Calculated properties

DFT-HSE06 gives a Si atom occupying a Sn lattice site (site 3 of 3) in Sn₃Ge₄ [P1̄] (sublattice concentration 1/12) a density of states within about 0.4 eV of the Fermi level of 0.034 states/eV per atom.